Calculations on Ni(CH3C(O)CHC(CH2)O)(acac) adsorbed on Ni/Si-terminated NiSi(111) (acac: acetylacetonate) with rev-vdW-DF2 (remark: close to its periodic image, so may depend on the cell's size) yield a smallest bond length between Ni of the adsorbate and Si of the surface of 2.26 Å, a shortest Ni-Ni bond length at the adsorbate/surface interface of 2.70 Å, a smallest bond length between C of the adsorbate and Si of the surface of 1.95 Å, a smallest bond length between C of the adsorbate and Ni of the surface of 2.13 Å, a smallest bond length between O of the adsorbate and Si of the surface of 1.69 Å and a maximum C–C bond distance in the adsorbate of 1.53 Å.

With rev-vdW-DF2, we obtain for Ni(EtCp) adsorbed on Si-terminated NiSi2(111) a smallest bond length between Ni of the adsorbate and Si of the surface of 2.27 Å, a shortest Ni-Ni bond length at the adsorbate/surface interface of 2.59 Å, a smallest bond length between C of the adsorbate and Si of the surface of 2.00 Å, a maximum C–C bond distance in the adsorbate of 1.53 Å and a longest nickel-carbon bond length in the adsorbate of 2.25 Å.

With rev-vdW-DF2, we obtain for Ni(Me-amd) adsorbed on Ni-terminated δ-Ni2Si(100) (axes b < a < c) (Me-amd: N,N'-dimethylacetamidinate) a smallest bond length between Ni of the adsorbate and Si of the surface of 2.23 Å, a shortest Ni-Ni bond length at the adsorbate/surface interface of 2.41 Å, a smallest bond length between N of the adsorbate and Ni of the surface of 1.93 Å, a Ni–N bond length in the adsorbate of 1.96 Å, a longest carbon-nitrogen bond length in the adsorbate of 1.48 Å and a d_C–C of the adsorbed species of 1.51 Å.